DFT results

r²SCAN+rVV10 gives SiMe3(NHSiMe3) adsorbed on fluorinated rutile SnO2(110), with 4.7 terminal F and 4.7 bridging F per nm² (not dissociated, surface concentration 0.78E14 cm-2) (remark: the gap nearly closes, so it's sensitive to the cell and method) a nonlocal dispersion term of the adsorption energy of -0.51 eV.

r²SCAN gives B trapped at a vacancy of V in VC (Fm-3m) (B next to 4 C, host C displaced off the lattice sites, including the vacancy's formation, B taken from α-rhombohedral B, removed V referred to the pure element) (remark: not checked against measurements; run without spin, though r2SCAN would give the crystal moments) a solution energy (without zero-point energy) of 3.67 eV.

rev-vdW-DF2 gives the bond scission step SiH2I2* → SiH2I* + I* on the Ni/Si-terminated (111) facet of NiSi decorated with Ni adatoms at 7.8 nm⁻² (surface cell area 1.16 nm²) (remark: this method missed its lab check on clean surfaces' barriers; a bond is so stretched that an adsorbate may be little more than its pieces; the path may rise further; only an estimate, as no saddle converged; further bonds break past the saddle) a reverse activation barrier from the separately adsorbed products of 0.38 eV.

LAK on r²SCAN geometries predicts that rutile GeO2 (P42/mnm) with Ta on 2.08% of the Ge sites (7.5×10²⁰ cm⁻³) (periodic array of neutral dopants, at the undoped r2SCAN lattice, no spin-orbit coupling) (remark: not checked against measurements; dopant states pin the Fermi level, so the carrier count is an estimate) has a band velocity relative to the undoped band's (corrected for the array's band folding, conduction band, at the level that one electron per dopant would reach) of 0.99, a spectral weight kept by the unfolded band (conduction band, at the level that one electron per dopant would reach) of 97 %, a share of the band on Ta (conduction band, at the level that one electron per dopant would reach) of 0.2 % and a share of the band on the replaced atom before doping (conduction band, at the level that one electron per dopant would reach) of 1.2 %.

r²SCAN on r²SCAN+rVV10 geometries predicts that a surface N atom (bonded to 2 Si, and to Ga of the adsorbate; 0.3 Å below the adsorbate-free surface's top heavy atom; one of 3 alike) beside reacted GaEt3 (split into C2H5Ga (on N) and 2 × C2H5 (on Si)) on adsorbate-free β-Si3N4(0001) (adsorbate coverage of 0.67 per nm²) (remark: the surface is metastable, as it has a lower form; other products may be lower) has a Bader charge of N (ground state) of -2.08 e, a Bader charge of N (with the core hole, counting its charge) of -1.60 e and a range of the initial-state N 1s shifts over the like atoms (highest less lowest) of 0.34 eV.

r²SCAN predicts that an O atom (neighbours In at 2.03 Å (which has 4 O), In at 2.11 Å (5 O), In at 2.13 Å (6 O); 3.08 Å from the defect) at an O vacancy (charge +2; the missing O was bonded to 2 In and 1 Ga; nearest metals Ga at 2.0 Å, In at 2.5 Å, In at 3.0 Å, In at 3.2 Å and Ga at 3.4 Å) in amorphous indium gallium oxide with an atomic In:Ga ratio of 3:1 (remark: not checked against measurements; a learned potential made the glass; includes a lasting rearrangement of the glass; without the cell's charged background, about 0.2 eV higher per unit of positive charge; with the core hole its sign may differ) has an initial-state O 1s binding-energy shift (relative to its element's mean in the defect-free film) of -0.29 eV and an initial-state O 1s binding-energy shift (relative to the same atom without the defect) of -0.70 eV.

PBEsol on HSE06 geometries predicts that C incorporated on the N sublattice complexed with C incorporated on the N sublattice in AlN (aluminium nitride) (charge +3, spin 1/2, about Cs symmetry, nucleus: Al with 3 N at 1.81 to 2.19 Å, 2 C at 1.93 to 2.24 Å and 2 Al at 2.61 Å, 2.24 Å from the atom with the most spin) (remark: the sign means little, as η is near 1) has a quadrupole coupling eQVzz/h of ²⁷Al of -19.1 MHz.

LAK on r²SCAN geometries predicts that an O atom (bonded to 2 In and 1 Ga; 3.79 Å from the defect) at interstitial H (charge -1; as H on metal; nearest metals Zn at 1.8 Å, In at 1.8 Å, Zn at 3.2 Å, Ga at 3.4 Å and Ga at 3.7 Å) in amorphous In-Ga-Zn oxide (In:Ga:Zn = 4:1:1) (remark: such values missed their lab check; a learned potential made the glass; usually not the lowest form at this charge; includes a lasting rearrangement of the glass) has a quadrupole coupling C_Q of ¹⁷O of 4.07 MHz.

r²SCAN+rVV10 predicts that a surface Hf atom (bonded to 4 O and 2 F, and to O of the adsorbate; 3.3 Å below the adsorbate-free surface's top heavy atom) beside intact adsorbed H2O2 on amorphous HfO2 with 6.7 F per nm² (coverage 0.84 per nm²) (remark: one small patch, and a learned potential made the glass; the surface is metastable, as it has a lower form; a bond of the surface opens) has a shortest bond length Hf-O of 1.99 Å, a longest bond length Hf-O of 2.16 Å, a shortest bond length Hf-F of 2.09 Å, a longest bond length Hf-F of 2.13 Å and a bond length Hf-O (to the adsorbate) of 2.45 Å.

r²SCAN gives a Ga atom (bonded to 4 O; 3.51 Å from the defect) at an O vacancy (charge +2; the missing O was bonded to 1 Ga and 3 Zn; nearest metals Zn at 2.0 Å, Zn at 2.5 Å, Zn at 2.8 Å, Zn at 2.8 Å and Ga at 3.0 Å) in amorphous oxide with a metal composition of In:Ga:Zn = 1:3:6 (remark: not checked against measurements; a learned potential made the glass; includes a lasting rearrangement of the glass; without the cell's charged background, about 0.2 eV higher per unit of positive charge; with the core hole its sign may differ) an initial-state Ga 1s binding-energy shift (relative to its element's mean in the defect-free film) of 0.23 eV and an initial-state Ga 1s binding-energy shift (relative to the same atom without the defect) of 0.04 eV.

PBEsol on r²SCAN geometries gives V migration by the vacancy mechanism in Ni3Si (Pm-3m) (on Ni's site, paired with a vacancy of Ni) (remark: not checked against measurements; an upper bound; activation energies built on it missed their lab check) a migration barrier (in all three dimensions) of 1.01 eV and a top of the highest hop in which the guest moves (above the lowest guest-vacancy pair) of 0.55 eV.

r²SCAN ΔSCF on r²SCAN+rVV10 geometries gives a surface Al atom (bonded to 4 O, and to N of the adsorbate; 1.2 Å below the adsorbate-free surface's top heavy atom) beside intact adsorbed pyridine on clean amorphous Al2O3 surface (adsorbate coverage of 0.90 per nm²) (remark: one small patch, and a learned potential made the glass; its calibration, in a metal, may not carry over; a bond of the surface opens) a core-level Al 2p3/2 binding energy (from the vacuum level of the adsorbate-free surface, calibrated to one measured line) of 80.38 eV.

r²SCAN gives GaP (F-43m) with Be on 6.25% of the Ga sites (1.5×10²¹ cm⁻³) (periodic array of neutral dopants, at the undoped r2SCAN lattice, no spin-orbit coupling) (remark: the same calculation in HSE06 missed its lab check) an optical effective mass (undoped host with as many holes in rigid bands) of 0.483 m_e and a unscreened plasma energy (undoped host with as many holes in rigid bands) of 2.10 eV.

LAK on r²SCAN geometries gives an O atom (bonded to 1 Ga and 2 Zn; 3.47 Å from the defect) at an O vacancy (charge 0; the missing O was bonded to 1 Ga and 2 Zn; nearest metals Zn at 1.3 Å, Ga at 1.6 Å, Zn at 1.7 Å, Zn at 3.4 Å and Ga at 3.5 Å) in amorphous gallium zinc oxide with an atomic Ga:Zn ratio of 1:2 (remark: such values missed their lab check; a learned potential made the glass) a quadrupole coupling C_Q of ¹⁷O of 4.76 MHz.

r²SCAN gives F-43m GaSb with [S_Sb] = 1.1×10²¹ cm⁻³ (6.25% of Sb sites) (neutral dopants in a periodic supercell, lattice constants fixed at the undoped r2SCAN+rVV10 values, without SOC) (remark: not checked against measurements) an energy of the conduction valley at L relative to the band edge (undoped host) of 0.195 eV, a change on doping in the energy of the conduction valley at L relative to the band edge of 0.304 eV, an energy of the conduction valley at 0.81 of the way from Γ to X relative to the band edge (undoped host) of 0.559 eV and a change on doping in the energy of the conduction valley at 0.81 of the way from Γ to X relative to the band edge of 0.314 eV.

r²SCAN+rVV10 predicts that a surface O atom (bonded to Si, and to Al of the adsorbate; 0.3 Å below the adsorbate-free surface's top heavy atom) beside the adsorbed product of the step O-AlEt2* + O3 → O-AlEt(OOOEt)* (earlier: AlEt3 monomer binds at O-H and loses Et as C2H6) on OH-terminated α-cristobalite SiO2(101) bearing 4.9 single Si–OH groups per square nanometer (adsorbate coverage of 0.61 per nm²) (remark: the product may have lower forms) has a bond length O-Si of 1.59 Å and a bond length O-Al (to the adsorbate) of 1.73 Å.